- Na2O3Re (space group C2/m, no. 12): r²SCAN largest atom-resolved magnetic moment 1.44 μ_B, saturation magnetic polarisation J_s 0.00 T, energy of the lowest non-ferromagnetic order relative to the ferromagnetic state -73 meV per magnetic atom
- CaRh3B2 (space group P6/mmm): r²SCAN compression modulus 207 GPa
- Fe7Co (space group Im-3m), (110) surface: r²SCAN γ_surf 2.56 J m⁻²
- AlCa2Ni7P3(001) surface (space group I-4m2, no. 119): r²SCAN r²SCAN ΔE_ads(O) -1.24 eV, r²SCAN ΔE_ads(C) 3.41 eV, r²SCAN adsorption energy difference ΔE_C* − ΔE_O* 4.65 eV
- Ag5Pt (space group P-3m1, no. 164): r²SCAN (remark: 63% if the elements aren't told apart) Wulff area fraction of the main facet family 41 %
- AuCu4Th (space group F-43m, no. 216), face: (1 1 0): r²SCAN E_surf of the energetically most favourable (110) termination 1.46 J m⁻²
- orthorhombic CrO4V (space group Cmcm, no. 63), neutral point defect v_Cr: r²SCAN+U change in net spin moment caused by a single vacancy 0.22 μ_B
- BiInTe(01-13) surface (space group P-3m1, no. 164): the study of adsorption in HSE06+D4 (starting from r²SCAN+rVV10's structures) O* adsorption energy ΔE_ads (hybrid DFT, HSE06+D4) 0.77 eV, S* adsorption energy ΔE_ads (hybrid DFT, HSE06+D4) -0.28 eV, difference in adsorption energies ΔE_ads(O) − ΔE_ads(S) from D4-corrected HSE06 1.043 eV